DFT results

compound & space group & system & functional & remark & result \\
\hline
complex of one oxygen vacancy and one added hydrogen atom near the boundary between an amorphous Al2O3 film and bixbyite-phase In2O3(001) & - & 0.1 Å from interface 1 on the amorphous Al2O3 side & HSE06 & one site in one model; a metastable level; the passivant doesn't stay bonded at the defect; this method missed its lab check & transition level above valence band of bixbyite In2O3 (+3/+2) 2.54 eV; transition level above valence band of bixbyite In2O3 (+2/+1) 2.32 eV \\
amorphous Al2O3 with 7.2 OH per nm² & - & reaction C4H10O3P* + H2 → BuPO3H2 + H* at a full inhibitor layer of butylphosphonic acid (bound by BuPO3H2 + OH* → PC4H10O3* + H2O; 5.4 per nm²), 1.11 nm² cell & HSE06-D3(BJ)//r²SCAN+rVV10 & r2SCAN+rVV10 missed its lab check on layers' densities and losses; one patch of a glass that a learned potential made; the reference surface relaxed to a lower form; the slab has a lower form & reaction energy (from the separated reactants to the adsorbed products) 1.60 eV \\
reaction Mo(N(CH3)2)4(g) + 3 BH3(g) → Mo(s) + 3 BH2N(CH3)2(g) + HN(CH3)2(g) + H2(g) & - & - & CCSD(T) with measured sublimation enthalpies & - & reaction enthalpy at 298 K -6.99 eV \\
Ge(GeH3)2(OH)-H oxidation at the Ge-H bond (Ge cluster model, oxidant: AcOOH, solvent: water) & - & one-step oxidation pathway at c_etchant = 1 M, model with 3 additional explicit H₂O & ωB97M-V/SMD//B3LYP-D4 & this method missed its lab check; probably too high, as this functional overestimates saddles with a long O-O bond & electronic energy of the transition state relative to the separated reactants (Ge-O forms, H-O forms, Ge-H breaks and O-O breaks) 64.9 kJ/mol \\
ZrO2:(Ga,Ta) in the polar Pca2₁ phase, on 3.12% and 3.12% of cation sites respectively & - & unstressed, disorder represented by a single Zr30GaTaO64 quasirandom cell & PBEsol & not checked against measurements & mean optical permittivity 5.52 \\
gaseous CoHCl2 & - & name: dichlorohydridocobalt & ωB97X-D3(BJ) & - & Co-H distance 1.447 Å; Co-Cl distance (center to ligand) 2.080 Å; Cl-Co-Cl angle 177 degrees; smallest Cl-Co-H angle 91 degrees; largest Cl-Co-H angle 92 degrees \\
nickel disilicide (NiSi2) & Fm-3m & beryllium at the nickel position (BeNi) & RPBE & not checked against measurements & relaxation volume 1.0 Å³; slope of the formation energy with tensile biaxial strain in the (001) plane -5 meV/%; slope of the formation energy with tensile strain under uniaxial stress along [100] -1 meV/% \\
amorphous SiO2 with 4.1 OH per nm² & - & (dimethylamino)dimethyl(3,3,3-trifluoropropyl)silane adsorbed, 1.45 nm² cell & transition-state theory on optB88-vdW//r²SCAN+rVV10 & not checked against measurements; one patch of a glass that a learned potential made; the slab has a lower form & Arrhenius activation energy of molecular desorption (250 °C) 1.31 eV; log10 of the rate constant of molecular desorption in s⁻¹ (150 °C) 3.8; log10 of the rate constant of molecular desorption in s⁻¹ (250 °C) 6.9; log10 of the rate constant of molecular desorption in s⁻¹ (350 °C) 8.9; log10 of the rate constant of molecular desorption in s⁻¹ (450 °C) 10.3 \\
reaction Ru(tmm)(CO)3* + O* → Ru(CH2C(CH)CH2)(CO)3* + OH* on Ru(0001) precovered with 10.1 O per nm² & - & 1.59 nm² cell, tmm: trimethylenemethane & rev-vdW-DF2 & this method missed its lab check on clean surfaces' barriers; the clean surface's cell may differ in width & energy of the transition state less that on the clean surface, both relative to the gas 2.86 eV \\
solid In(hfac)(Me)2 & - & crystalline molecular solid, I41/a, 8 formula units per primitive unit cell, crystallographic disorder removed in the model & r²SCAN-D4//rev-vdW-DF2 & the same calculation in rev-vdW-DF2 missed its lab check on differences between like compounds; the volume may be wrong, to judge by measurements; a free molecule has an imaginary mode & static sublimation energy (no vibrations) 91.0 kJ/mol; sublimation enthalpy at 298 K 84.7 kJ/mol; D4 dispersion part of the static sublimation energy 46.2 kJ/mol \\
an isolated pair of neutral Cl and Br atoms & - & lowest electronic state found, positive if the Br end is positive & scalar-relativistic r²SCAN & - & dipole moment (0.2 Å apart) -1.34 D; dipole moment (0.25 Å apart) -2.38 D; dipole moment (0.3 Å apart) -2.79 D; dipole moment (0.35 Å apart) -3.44 D; dipole moment (0.4 Å apart) -1.87 D; dipole moment (0.45 Å apart) -2.30 D \\
aluminum (Al) & Fm-3m & pair of substitutional copper (replacing aluminum) and interstitial boron atoms, supercell of 108 sites, d_pair = 2.11 Å, no host neighbors in common, CN(B–Al) = 5 & r2SCAN & - & change in the relaxation volume on pairing -0.1 Å³; largest displacement of a host atom 0.12 Å; Bader charge of Cu -1.02 e; shortest Cu-Al distance 2.58 Å; displacement of Cu off the lattice site 0.35 Å; Bader charge of B -3.12 e \\
cobalt monosilicide (CoSi) & P2_13 & suspended (100)-oriented film, 0.44 nm in thickness,, slab of 8 atomic layers ending in Co/Si on each side, both truncated 0.87 Å above the next Co/Si plane, 300 K, current flow along the in-plane <100> axis of higher conductance & PBEsol + non-self-consistent spin-orbit coupling on rescaled r²SCAN geometries & not checked against measurements; the relaxation wasn't fully converged; functionals differ widely on its moments & ballistic conductance per width 2.04 G₀/nm; ballistic conductance per cross-sectional area 0.361 ×10¹⁵ S/m²; ratio to the bulk's ballistic conductance per area 4.85; ratio to the bulk's conductivity (at the same constant relaxation time) 5.49 \\
decomposition of chemisorbed or physisorbed CH3CH2CH2CH3 to surface-bound CH3CH2CH2CH2 and H on Al/Rh-terminated RhAl(110) & - & - & RPBE//rev-vdW-DF2 & the reactant is unbound in this method, so this means little & activation barrier from the adsorbed reactant 1.01 eV \\
a-InGaZnO4 (low density, 4.75 g/cc) & - & interstitial H (charge 0; as H on metal; nearest metals Zn at 1.7 Å, Ga at 2.0 Å, Zn at 3.3 Å, Zn at 3.7 Å and In at 3.7 Å) & r2SCAN & not checked against measurements; a learned potential made the glass; the structure isn't a minimum in HSE06; this form is never the stable one in HSE06 & standard deviation of the whole ESR pattern from In, Ga and H hyperfine splittings 14.5 mT; standard deviation of the whole ESR pattern from In, Ga and H hyperfine splittings (without the nucleus that adds most) 11.3 mT; participation ratio of the spin (as a share of a cell of about 170 atoms) 0.042 \\
Pd-terminated Fe2P-type Pd2Si(10-10) with a flat, clean surface & - & cut with its top layer 0.34 Å above the next (Si) layer, primitive surface cell & r²SCAN + Boltzmann transport & this method missed its lab check on pure metals & diffuseness 1 - p of electron scattering (share of drift momentum lost, 0 if specular) 0.372; added resistivity times thickness per surface of a thick film (averaged over current directions) 11.40 μΩ cm nm; added resistivity times thickness per surface of a thick film (current along [0001]) 6.06 μΩ cm nm; added resistivity times thickness per surface of a thick film (current along [1-210]) 16.69 μΩ cm nm; diffuseness 1 - p of electron scattering (share of drift momentum lost, 0 if specular) (before relaxation) 0.355; added resistivity times thickness per surface of a thick film (if it were fully diffuse) 30.64 μΩ cm nm \\
gaseous allyl⁺ & - & singlet, cation of: allyl radical & ωB97X-D3(BJ) & - & Hirshfeld charge on each CH2 group 0.44 e; Hirshfeld charge on the CH group 0.12 e \\
aqueous reaction of HF with Si(NH2)F2–NH2 (a molecular model of silicon nitride) to cleave the Si–N linkage & - & associative attack at 1 molar etchant, with 3 more water molecules included explicitly & PBE0-D3(BJ)/SMD//B3LYP-D4 & this method missed its lab check & Gibbs energy of the reactant complex relative to the separated reactants (25 °C) 21.4 kJ/mol; Gibbs energy of the first transition state relative to the separated reactants (Si-O forms and H transfer, 25 °C) 34.3 kJ/mol; Gibbs energy of the first intermediate relative to the separated reactants (adduct, 25 °C) 10.3 kJ/mol; Gibbs energy of the second transition state relative to the separated reactants (2 H transfers, 25 °C) 15.0 kJ/mol; Gibbs energy of the second intermediate relative to the separated reactants (adduct, 25 °C) -25.8 kJ/mol; Gibbs energy of the third transition state relative to the separated reactants (2 H transfers, 25 °C) -20.9 kJ/mol \\
polar orthorhombic (Pca21) HfO2 with uncompensated vacancies on 6.25% of the O sites & - & stress-free, Hf32O60 cell & r²SCAN+rVV10 & not checked against measurements & mean static permittivity (at fixed strain) 21.8; mean optical permittivity 5.72; static permittivity along the long axis a (at fixed strain) 20.3; static permittivity along b (at fixed strain) 23.4; static permittivity along the polar axis c (at fixed strain) 21.8 \\
gaseous TeO2F & - & name: fluorodioxotellurium & binary-encounter-Bethe (BEB) theory on Hartree-Fock orbitals with an ωB97M-V threshold & not checked against measurements & peak total electron-impact ionization cross section 6.93 Å²; electron energy at the peak of the ionization cross section 96 eV \\
Mo2N(001) slab (β phase, Mo/N termination) with CH3NCH2 adsorbed & - & - & RPBE//rev-vdW-DF2 & the same calculation in rev-vdW-DF2 missed its lab check & adsorption energy (negative if bound) -1.28 eV; formation energy (against CH4(g), NH3(g) and H2(g)) 2.04 eV \\
C & Fd-3m & recoiling C atom, bonded to 4 C, 184-atom cell at 0 K, kicked along [-1 -0.52 -0.09], 43° from pointing at a bonded neighbour, on a line that passes 0.8 Å from the C atom 2.4 Å ahead & r²SCAN molecular dynamics & - & greatest kinetic energy of any other atom (after a recoil of 11.9 eV) 1.4 eV; greatest kinetic energy of any other atom (after a recoil of 17.2 eV) 2.2 eV; greatest kinetic energy of any other atom (after a recoil of 20.6 eV) 2.0 eV; greatest kinetic energy of any other atom (after a recoil of 24.8 eV) 1.8 eV; greatest kinetic energy of any other atom (after a recoil of 29.7 eV) 3.5 eV; greatest kinetic energy of any other atom (after a recoil of 35.7 eV) 7.6 eV \\
nitrogen substituting for oxygen in amorphous indium gallium zinc oxide (In:Ga:Zn = 1:3:2) & - & site: O, original bonds: O–Ga 1.82 Å, O–Ga 1.83 Å, O–Zn 1.99 Å & HSE06 & a learned potential made the glass; not checked against measurements, and a related check on crystals missed; a single hole may be bound too weakly; one site in one model & effective correlation energy U 0.03 eV \\
the aqueous cleavage of the Si-H bond of SiH2F-H by OH⁻ & - & 3 further explicit waters, etchant at 1 mol/L, associative path & ωB97M-V/SMD//B3LYP-D4 & this method missed its lab check & gas-phase electronic part of the Gibbs energy barrier at 25 °C 52.5 kJ/mol; continuum solvation part of the Gibbs energy barrier at 25 °C 15.5 kJ/mol; zero-point part of the Gibbs energy barrier at 25 °C -12.6 kJ/mol; thermal enthalpy part of the Gibbs energy barrier at 25 °C -3.2 kJ/mol; entropic (-TΔS) part of the Gibbs energy barrier at 25 °C 6.9 kJ/mol \\
gaseous CH2FCN⁻ & - & doublet, much stretched, anion of: fluoroacetonitrile & ωB97X-D3(BJ) & - & shortest C-F distance 2.167 Å; shortest C-H distance 1.077 Å; C-C distance 1.392 Å; shortest C-N distance 1.167 Å \\
gaseous W(vinyl)F5⁺ & - & doublet, rearranged, cation of: pentafluoro(vinyl)tungsten & ωB97X-D3(BJ) & - & zero-point energy 1.526 eV \\
fluorinated rutile GeO2(110), with 5.6 terminal F and 5.6 bridging F per nm² & - & surface F atom (bonded to 2 Ge; 0.7 Å below the surface's top heavy atom; one of 6 alike) & r²SCAN ΔSCF on r²SCAN+rVV10 geometries & its lab check passed, but had no case like this & core-level F 1s binding energy (from the vacuum level, calibrated to one measured line) 693.94 eV \\
gas-phase dissociative electron attachment e⁻ + Ru(allyl)2(CO)2 → Ru(allyl)(CO)2⁻ + allyl & - & - & ωB97M-V//ωB97X-D3(BJ) & not checked against measurements & thermochemical threshold energy at 0 K 0.85 eV \\
MgO & Fm-3m & interstitial H next to interstitial H, charge 0, C3v symmetry, local vibrational mode: the highest of 4, mainly a stretch of H-H & r2SCAN & the structure may be metastable in r2SCAN; the structure changed as it relaxed; rough, as the stretch pulls hard on its neighbours & harmonic wavenumber 3474 cm-1; harmonic wavenumber (78-site cell, one k-point) 3496 cm-1; harmonic wavenumber (D in place of H at both of the defect's H) 2460 cm-1 \\
Rb2Au3 & Immm & r²SCAN geometry, a < b < c setting & r²SCAN + SOC + Boltzmann transport with a constant relaxation time & the same calculation in r2SCAN missed its lab check on Hall coefficients for a constant mean free path; so anisotropic that a polycrystal's value can lie far from the mean & ordinary weak-field Hall coefficient at 295 K (negative if electron-like) (field along a) -4.32 ×10⁻¹⁰ m³/C; ordinary weak-field Hall coefficient at 295 K (negative if electron-like) (field along b) -4.36 ×10⁻¹⁰ m³/C; ordinary weak-field Hall coefficient at 295 K (negative if electron-like) (field along c) 0.706 ×10⁻¹⁰ m³/C; ordinary weak-field Hall coefficient at 295 K (negative if electron-like) (averaged over directions) -2.66 ×10⁻¹⁰ m³/C \\
gas-phase dissociative electron attachment e⁻ + SnCl(NMe2)2 → Sn(NMe2)2 + Cl⁻ & - & - & ωB97M-V//ωB97X-D3(BJ) & not checked against measurements & thermochemical threshold energy at 0 K -1.32 eV \\
amorphous multicomponent oxide with In, Ga and Zn cations in a mole ratio of 3:1:2 & - & Zn atom (bonded to 4 O at 1.93 to 2.15 Å), no defects, quench #3 & r2SCAN & such values missed their lab check; a learned potential made the glass & quadrupole coupling C_Q of ⁶⁷Zn -27.5 MHz; field-gradient asymmetry η 0.48 \\